Computed values

At the DFT-HSE06 level, TiAuAl in P6₃/mmc shows a N(E) within ~0.2 eV of EF of 0.567 states/eV per atom.
According to DFT (LDA), a (010) slab of Ba₂PdPH in P2₁/m (slab thickness = 8.8 Å) has an EA of 1.92 eV.
According to DFT-r2SCAN, germanium substituting for aluminum (next to 9 Al and 3 Cr) in gamma2-Cr₅Al₈ (1 out of 16) (remark: doubtful) has a N(E) within ~0.4 eV of EF of 0.488 states/eV per atom, a spin polarization ratio near the Fermi energy of -14.99 %, a total spin moment per cell of 8.768 μB and a maximum local spin moment of 2.833 μB.
At the r2SCAN+SOC level, tin substituting for aluminum in ScTiCu₄GaAl in P4/mmm (1 out of 4) (remark: doubtful: it includes the strain energy of another functional's geometry) shows a ΔE_sub of 0.85 eV.
At the DFT-PBEsol level, PdPt₃Si₄ in Pm shows an aggregate compressional wave velocity VP of 5.082 km/s, a transverse elastic wave velocity in the polycrystal of 2.594 km/s and a Debye temperature from elastic constants of 352.4 K.
At the DFT-PBEsol level, NiCu₄Al₂ in R3m shows a N(E) within ~0.4 eV of EF of 0.421 states/eV per atom.
According to DFT (LDA), barium substituting for francium (next to 3 Cl and 3 H) in Fr₃HCl₂ in P3̄m1 (1 out of 12) (remark: doubtful: it includes the strain energy of another functional's geometry) has a ΔE_sub of 0.12 eV.
At the DFT-PBEsol level, a (100) slab of Pb₄SnS₅ in I4/m (slab thickness = 18.6 Å) (remark: doubtful: the cells may differ in a second way, such as a distortion that only some of them made, so their differences needn't come from the stated change) shows an EA of 3.78 eV.
At the DFT-HSE06 level, CuAg₃Cd₂Si₂Te₈ in C2 shows an average volume per atom of 30.8 Å^3/atom.
At the DFT-HSE06 level, a neutral bismuth-on-antimony antisite in Zr₆BiSb in Pm3̄ (periodic cell with 32 atoms) shows a N(E) within ~0.4 eV of EF of 1.060 states/eV per atom.
At the DFT-r2SCAN level, In₃Au in Fm3̄m shows an average volume per atom of 23.6 Å^3/atom.
According to DFT-r2SCAN, a neutral copper monovacancy in Ba₂AgCu in R3m (periodic cell with 28 atoms) has a N(E) within ~0.4 eV of EF of 0.778 states/eV per atom.